Computed values

[HSE06@PBE] Zn2MgTe3 (P3m1, no. 156), (11-20) facet, 4.4 Å thick: electron affinity (EA) = 2.7 eV